Computed values

r²SCAN on r²SCAN+rVV10 geometries gives an O atom (bonded to C; one of 3 alike) of intact adsorbed Co(CO)3(NO) on pristine Ir(111) (adsorption density 0.98 nm⁻²) (remark: at best metastable, as a reacted form is lower) a ground-state Bader charge of O of -1.12 e, a Bader charge of O with the core hole (hole charge included) of -0.73 e and a Bader electron gain ΔN of the adsorbate in response to core ionization (overestimates the transferred charge) of 0.90.
r²SCAN on r²SCAN+rVV10 geometries gives an O atom (in C4FeO4; bonded to C; 3.8 Å above the adsorbate-free surface's top heavy atom; one of 2 alike) of the adsorbed product of the step Fe(CO)5 → Fe(CO)4* + CO on hydroxylated alpha-phase Al2O3 (0001) with 15.3 × 10¹⁴ bridging OH groups per cm² (adsorption density 0.73 nm⁻²) (remark: the product may have lower forms) a ground-state Bader charge of O of -1.16 e and a range of initial-state O 1s core-level shifts among like atoms (max − min) of 0.07 eV.
r²SCAN on r²SCAN+rVV10 geometries gives a surface O atom (bonded to Si, and to Sn of the adsorbate; 0.3 Å below the adsorbate-free surface's top heavy atom) beside the adsorbed product of the step O-SnCl* + Sb(SiMe3)3 → O-Sn(Sb(SiMe3)2)* + SiMe3Cl (earlier: SnCl2 binds at O-H and loses Cl as HCl) on low-cristobalite SiO2 (101) facet terminated by single silanols at 4.9/nm² (adsorption density 0.61 nm⁻²) (remark: the product may have lower forms; less sure, as electrons probably drifted into a level that the hole pulls down) a Bader charge of O with the core hole (hole charge included) of -0.87 e.
r²SCAN on r²SCAN+rVV10 geometries gives a surface O atom (bonded to Si, and to Al of the adsorbate; level with the adsorbate-free surface's top heavy atom) beside the adsorbed product of the step O-H* + AlMe3 → O-AlMe2* + CH4 on Si0.5Ge0.5(100) with OH and H coadsorbed at the Si and Ge sites, respectively, of every dimer, on alternate sides of the row (adsorption density 0.82 nm⁻²) (remark: one random arrangement of the alloy; the product may have lower forms) a ground-state Bader charge of O of -1.64 e and a Bader charge of O with the core hole (hole charge included) of -0.94 e.
r²SCAN on r²SCAN+rVV10 geometries gives an O atom (in C11H18OTi; bonded to C and Ti) of the adsorbed product of the step O-H* + O-Ti(C5Me5)(OMe)2* → (O)2Ti(C5Me5)(OMe)* + MeOH (earlier: Ti(C5Me5)(OMe)3 binds at O-H and loses OMe as MeOH) on hydroxylated anatase TiO2(001) at a terminal OH coverage of 4.7 nm⁻² (adsorption density 0.78 nm⁻²) (remark: the real surface's full reconstruction is left out; the product may have lower forms) a ground-state Bader charge of O of -1.12 e, a Bader charge of O with the core hole (hole charge included) of -0.69 e and a Bader electron gain ΔN of the adsorbate in response to core ionization (overestimates the transferred charge) of 0.19.
r²SCAN predicts that the Re_In defect in cubic indium oxide (charge +4, on the In site with 6 O at 2.13 to 2.23 Å, atom: O with 1 Re at 1.83 Å and 3 In at 2.38 to 2.49 Å, 1.8 Å from the defect) has a ground-state Bader charge of O of -1.04 e and a shift in the QTAIM atomic charge of O from its value in the defect-free crystal of 0.25 e.
r²SCAN on r²SCAN+rVV10 geometries predicts that an O atom (bonded to Si of the surface; accepting 2 H bonds from N) of reacted O2 (split into O (on Si) and H2NO (with NH2 from the slab, with no bond to the surface)) on β-Si3N4(10-10) with 4.5 NH2 and 4.5 NH per nm² (coverage 0.76 per nm²) (remark: other products may be lower; less sure, as electrons probably drifted into a level that the hole pulls down) has a Bader charge of O with the core hole (hole charge included) of -0.82 e and a Bader electron gain ΔN of the adsorbate in response to core ionization (overestimates the transferred charge) of 0.58.
r²SCAN predicts that an O atom (bonded to 3 Hf at 2.11 to 2.25 Å and 1 Ta at 2.23 Å; 3.8 Å from the defect's centre; 2.2 Å into the monoclinic HfO2(001) from the electrode's outer plane) at an O vacancy (2.1 Å into the monoclinic HfO2(001) from the electrode's outer plane) in a stack of monoclinic HfO2(001) sandwiched between TaC(001) electrodes (remark: one small model of the interface; the stack has a lower, rebuilt form; atoms move off their sites) has a ground-state Bader charge of O of -1.38 e and an electron gain on the core-hole atom in bands within about 1 eV of the Fermi level of 0.00.
r²SCAN on r²SCAN+rVV10 geometries gives a surface O atom (bonded to 3 W, and to Hf of the adsorbate; 0.1 Å above the adsorbate-free surface's top heavy atom; one of 2 alike) beside reacted HfCl4 (split into Cl3Hf (on O and W) and Cl (on W)) on W(110)-(2×1) with 0.5 ML of O in threefold hollow sites (adsorption density 0.88 nm⁻²) (remark: other products may be lower) a ground-state Bader charge of O of -1.24 e, a Bader charge of O with the core hole (hole charge included) of -0.82 e and a range of initial-state O 1s core-level shifts among like atoms (max − min) of 0.26 eV.
r²SCAN gives Hf on Zr's site next to Si on Zr's site in monoclinic ZrO2 (P21/c) (charge 0) a Q_O (Bader, single atom at r = 2.9 Å from the defect centre) of -1.31 e, a Bader charge on a single O atom at 3.1 Å from the defect centre, the lower of 2 distinct values there of -1.47 e, a partial charge q from Bader analysis of one O atom 3.1 Å away from the defect center, the higher in signed value of 2 types there of -1.30 e, a Q_O (Bader, single atom at r = 3.4 Å from the defect centre) of -1.34 e, a Q_O (Bader, single atom at r = 3.8 Å from the defect centre) of -1.35 e and a Q_Zr (Bader, single atom at r = 4.0 Å from the defect centre) of 2.66 e.
r²SCAN gives the La_Hf–Ta_Hf center in m-hafnium oxide (charge state 0) a Q_O (Bader, single atom at r = 1.3 Å from the defect centre) of -1.25 e, a Q_O (Bader, single atom at r = 1.4 Å from the defect centre) of -1.24 e, a Q_O (Bader, single atom at r = 2.4 Å from the defect centre) of -1.25 e, a Q_O (Bader, single atom at r = 2.6 Å from the defect centre) of -1.35 e, a Q_O (Bader, single atom at r = 2.7 Å from the defect centre) of -1.28 e and a Q_O (Bader, single atom at r = 2.9 Å from the defect centre) of -1.34 e.
r²SCAN on r²SCAN+rVV10 geometries gives a surface O atom (bonded to H and Zn, and to Si of the adsorbate; donating an H bond to O; 0.7 Å above the adsorbate-free surface's top heavy atom) beside intact adsorbed SiH4 on (0001)-oriented wurtzite-phase ZnO, surface-hydroxylated to 5.6 bridging OH groups/nm² (adsorption density 0.92 nm⁻²) (remark: the slab has an unscreened polarization field; at best metastable, as a reacted form is lower; a bond of the surface opens) a ground-state Bader charge of O of -1.48 e and a Bader charge of O with the core hole (hole charge included) of -0.90 e.
r²SCAN gives the Si_La–O_i center in hexagonal lanthanum oxide (net charge -1, at the O lattice position having 4 La atoms 2.37 to 2.45 Å away) a mean QTAIM charge q(O) of 3 atoms 3.9 Å from the centre of the defect of -1.38 e, a Q_La (Bader, single atom at r = 4.4 Å from the defect centre) of 2.11 e, a Q_La (Bader, single atom at r = 4.6 Å from the defect centre) of 2.12 e, a Q_La (Bader, single atom at r = 4.7 Å from the defect centre) of 2.12 e, a Q_La (Bader, single atom at r = 4.9 Å from the defect centre) of 2.08 e and a Q_O (Bader, single atom at r = 5.2 Å from the defect centre) of -1.35 e.
r²SCAN predicts that F on O's site next to interstitial H in rhombohedral LaAlO3 (R-3c) (charge 0) has a Q_O (Bader, single atom at r = 2.7 Å from the defect centre) of -1.56 e, a Q_O (Bader, single atom at r = 2.8 Å from the defect centre) of -1.55 e, a mean QTAIM charge q(O) of 2 atoms 2.9 Å from the centre of the defect of -1.53 e, a mean QTAIM charge q(La) of 2 atoms 3.0 Å from the centre of the defect of 2.17 e, a Q_O (Bader, single atom at r = 3.2 Å from the defect centre) of -1.54 e and a Q_La (Bader, single atom at r = 4.6 Å from the defect centre) of 2.13 e.
r²SCAN on r²SCAN+rVV10 geometries predicts that an O atom (bonded to C, and to Mg of the surface; one of 2 alike) of intact adsorbed CoCp(CO)2 on bare MgO(100) surface (adsorption density 0.71 nm⁻²) (remark: less sure, as electrons probably drifted into a level that the hole pulls down) has a Bader charge of O with the core hole (hole charge included) of -0.72 e and a Bader electron gain ΔN of the adsorbate in response to core ionization (overestimates the transferred charge) of 0.14.
r²SCAN predicts that an extra O atom in amorphous Ni50Zr50 (in one cell, at the most stable site, with nearby atoms Zr 2.25, Zr 2.32, Zr 2.33, Zr 2.33, Zr 2.33, Zr 2.35 Å away) (remark: a most stable site has a host atom moved to another place, and a lower one may have been missed; a learned potential made the glass) has an O Bader charge of -1.46 e, an estimated partial volume per O atom of 2.1 Å^3 and a maximum host-atom displacement (Ni atom) of 4.05 Å.
r²SCAN predicts that the Te_O defect in β-gallium oxide (net charge +2, at the O lattice position having 3 Ga atoms 1.84 to 1.94 Å away) has a Q_O (Bader, single atom at r = 2.0 Å from the defect centre) of -1.20 e, a Q_Ga (Bader, single atom at r = 2.5 Å from the defect centre) of 1.81 e, a Q_Ga (Bader, single atom at r = 2.6 Å from the defect centre) of 1.81 e, a Q_Ga (Bader, single atom at r = 2.7 Å from the defect centre) of 1.88 e, a Q_O (Bader, single atom at r = 2.8 Å from the defect centre) of -1.29 e and a Q_O (Bader, single atom at r = 2.9 Å from the defect centre) of -1.30 e.
r²SCAN on r²SCAN+rVV10 geometries predicts that an O atom (bonded to H and C, and to Si of the surface) of intact adsorbed MeOH on bare Si(111), with adatoms and rest atoms (2×2) (coverage 0.65 per nm²) (remark: the real surface's full reconstruction is left out; less sure, as electrons probably drifted into a level that the hole pulls down) has a Bader charge of O with the core hole (hole charge included) of -0.83 e and a Bader electron gain ΔN of the adsorbate in response to core ionization (overestimates the transferred charge) of 0.27.
r²SCAN on r²SCAN+rVV10 geometries predicts that an O atom (bonded to Mo, and to Ti of the surface) of intact adsorbed MoOCl4 on bare TiN(100) surface (adsorption density 0.86 nm⁻²) (remark: partly dissociated, with a bond stretched by over 18%; may be in another magnetic state) has a ground-state Bader charge of O of -1.00 e.
r²SCAN predicts that the P_Si–Y_Zr center in zircon-type ZrSiO4 (charge 0, atom: O with 1 P at 1.53 Å, 1 Zr at 2.23 Å and 1 Y at 2.44 Å, 1.5 Å from the defect) has a ground-state Bader charge of O of -1.51 e and a shift in the QTAIM atomic charge of O from its value in the defect-free crystal of -0.03 e.
r²SCAN predicts that the Ca_Y–Si_Y center in cubic yttrium oxide (#206) (net charge 0, at the Y lattice position having 6 O atoms 2.25 to 2.33 Å away) has a Q_O (Bader, single atom at r = 3.6 Å from the defect centre) of -1.60 e, a Q_O (Bader, single atom at r = 3.8 Å from the defect centre) of -1.42 e, a Q_O (Bader, single atom at r = 4.0 Å from the defect centre) of -1.47 e, a Q_Y (Bader, single atom at r = 4.0 Å from the defect centre) of 2.20 e, a Q_O (Bader, single atom at r = 4.2 Å from the defect centre) of -1.46 e and a Q_Y (Bader, single atom at r = 4.6 Å from the defect centre) of 2.19 e.
r²SCAN on r²SCAN+rVV10 geometries predicts that an O atom (bonded to C and Ti, and to Cu of the surface; one of 3 alike) of intact adsorbed Ti(OiPr)4 on pristine Cu(111) (adsorption density 0.67 nm⁻²) has a ground-state Bader charge of O of -1.16 e, a Bader charge of O with the core hole (hole charge included) of -0.73 e and a Bader electron gain ΔN of the adsorbate in response to core ionization (overestimates the transferred charge) of 0.51.
r²SCAN predicts that the La_Hf–H_i center in hafnium silicate (#141) (charge state 0) has a Q_O (Bader, single atom at r = 3.0 Å from the defect centre) of -1.48 e, a Q_O (Bader, single atom at r = 3.1 Å from the defect centre) of -1.50 e, a Q_O (Bader, single atom at r = 3.2 Å from the defect centre) of -1.48 e, a Q_O (Bader, single atom at r = 3.3 Å from the defect centre) of -1.50 e, a Q_O (Bader, single atom at r = 3.4 Å from the defect centre) of -1.49 e and a Q_O (Bader, single atom at r = 3.6 Å from the defect centre) of -1.49 e.
r²SCAN on r²SCAN+rVV10 geometries predicts that an O atom (bonded to 3 Pd of the surface) of reacted O3 (split into O2 (on Pd) and O (on Pd)) on bare Pd(111) (coverage 0.95 per nm²) (remark: other products may be lower) has a ground-state Bader charge of O of -0.70 e, a Bader charge of O with the core hole (hole charge included) of -0.61 e and a Bader electron gain ΔN of the adsorbate in response to core ionization (overestimates the transferred charge) of 0.92.
r²SCAN on r²SCAN+rVV10 geometries predicts that an O atom (in HO3; bonded to H and O) of reacted O3 (turned into HO3 (with H from the slab, on Ge)) on Ge(100)-(2×1), with one H on each dimer atom (coverage 0.78 per nm²) (remark: other products may be lower) has a ground-state Bader charge of O of -0.60 e.
r²SCAN predicts that the K_Sn defect in romarchite (tin monoxide) (charge -1, atom: O with 3 Sn at 2.13 to 2.15 Å and 1 K at 2.61 Å, 2.6 Å from the defect) has a ground-state Bader charge of O of -1.31 e and a shift in the QTAIM atomic charge of O from its value in the defect-free crystal of 0.01 e.
r²SCAN on r²SCAN+rVV10 geometries predicts that a surface O atom (bonded to Zn and Ga, and to Ti of the adsorbate; 0.5 Å below the adsorbate-free surface's top heavy atom) beside the adsorbed product of the step O-Ti(NMe2)3* + H2O → O-Ti(NMe2)2(OH)* + HNMe2 (earlier: Ti(NMe2)4 binds at O-H and loses NMe2 as HNMe2) on amorphous InGaZnO4 with 6.9 OH per nm² (coverage 0.86 per nm²) (remark: one small patch, and a learned potential made the glass; the surface is metastable, as it has a lower form; the product may have lower forms) has a ground-state Bader charge of O of -1.24 e and a Bader charge of O with the core hole (hole charge included) of -0.78 e.
r²SCAN predicts that an added O atom (bonded to 6 Ti at 2.18 to 2.21 Å; 4.2 Å into the electrode from the electrode's outer plane) at O on N's site (4.2 Å into the electrode from the electrode's outer plane) in a stack of TiN(001)/m-HfO2(010)/TiN(001) stack (remark: one small model of the interface; the stack has a lower, rebuilt form) has a ground-state Bader charge of O of -1.46 e.
r²SCAN on r²SCAN+rVV10 geometries predicts that an O atom (in C13H17HfO; bonded to C and Hf) of reacted Hf(MeCp)2Me(OMe) (split into C13H17HfO (on O) and CH3 (on Ru)) on Ru(0001) with one hcp-bound O atom per four top-layer Ru atoms (2×2 periodicity) (adsorption density 0.57 nm⁻²) (remark: other products may be lower) has a ground-state Bader charge of O of -1.22 e, a Bader charge of O with the core hole (hole charge included) of -0.73 e and a Bader electron gain ΔN of the adsorbate in response to core ionization (overestimates the transferred charge) of 0.40.
r²SCAN predicts that Al on Zr's site next to Ta on Hf's site in HfZrO4 (Pc) (polar orthorhombic phase, Hf and Zr in alternate (001) planes, charge 0) has a Q_O (Bader, single atom at r = 4.0 Å from the defect centre) of -1.30 e and a Q_Hf (Bader, single atom at r = 5.3 Å from the defect centre) of 2.65 e.
r²SCAN on r²SCAN+rVV10 geometries gives a surface O atom (bonded to H and Sn, and to Ti of the adsorbate; 0.1 Å above the adsorbate-free surface's top heavy atom) beside the adsorbed product of the step O-H* + TiCl4 → O-TiCl3* + HCl on hydroxylated rutile SnO2(110), with 4.7 terminal OH and 4.7 bridging OH per nm² (coverage 0.78 per nm²) (remark: the product may have lower forms) a ground-state Bader charge of O of -1.29 e and a Bader charge of O with the core hole (hole charge included) of -0.82 e.
r²SCAN predicts that an excess oxygen atom in a-W36Si14N50 (in one cell, at the most stable site, with nearby atoms Si 1.67, W 2.20, W 2.51, W 2.58 Å away) (remark: a learned potential made the glass) has an O Bader charge of -1.47 e, an estimated partial volume per O atom of 1.0 Å^3 and a maximum host-atom displacement (Si atom) of 1.13 Å.